{"formula": "dissociation of adsorbed HCOOH into adsorbed COOH and H on Ru(10-15) at an EtCp precoverage of 1.8 nm⁻²", "case": "slab cell with a surface area of 1.69 nm²", "xc": "harmonic transition-state theory on r2SCAN+rVV10//rev-vdW-DF2", "remark": "the same calculation in rev-vdW-DF2 missed its lab check on clean surfaces' barriers; the saddle is mainly another motion than the bond's breaking", "log10 of the reverse rate coefficient in s⁻¹ per surface site at 300 °C, for unit coverages of the reacting species": 4.2}
{"formula": "reaction SiH2I2* → SiH2I* + I* on Si-terminated PtSi(011) (axes b < a < c) precovered with 4.4 PF3 per nm²", "case": "slab cell with a surface area of 1.58 nm²", "xc": "harmonic transition-state theory on RPBE//rev-vdW-DF2", "remark": "the layer rearranges into a lower form than its reference; an adsorbed state may be short-lived; the surface itself rearranges; the layer rearranges into a higher form than its reference, and a lower one may exist; the layer has a lower arrangement that the search missed; the search may have missed a lower arrangement of the layer", "log10 of the reverse rate coefficient in s⁻¹ per surface site at 300 °C, for unit coverages of the reacting species": 2.8}
{"formula": "Langmuir–Hinshelwood step HCOOH* + F* → HCOO* + HF* on the (211) surface of Ir precovered with 12.8 F per nm²", "case": "slab cell with a surface area of 1.09 nm²", "xc": "harmonic transition-state theory on RPBE//rev-vdW-DF2", "remark": "the layer rearranges into a higher form than its reference, and a lower one may exist; an adsorbed state may be short-lived", "log10 of the reverse rate coefficient in s⁻¹ per surface site at 300 °C, for unit coverages of the reacting species": 11.1}
{"formula": "TaI₂* → TaI* + I* on Al-terminated Al₃Ta(110) with 17.2 Al/nm² preadsorbed", "case": "slab cell with a surface area of 1.4 nm²", "xc": "harmonic transition-state theory on optB88-vdW//rev-vdW-DF2", "remark": "the same calculation in rev-vdW-DF2 missed its lab check on clean surfaces' barriers; the surface itself rearranges; an adsorbed state may be short-lived; the products may have a lower form, or attract", "log10 of the reverse rate coefficient in s⁻¹ per surface site at 300 °C, for unit coverages of the reacting species": 12.7}